Computed values

Task: estimate the r2SCAN meta-GGA result for the C–Y complex (C_N–Y_Al) in aluminum nitride (AlN) (net charge +3 e).
Answer: Bader charge of one Al atom 3.8 Å from the defect center 2.40 e, Bader charge of one N atom 4.7 Å from the defect center -2.44 e and Bader charge of one Al atom 5.2 Å from the defect center 2.38 e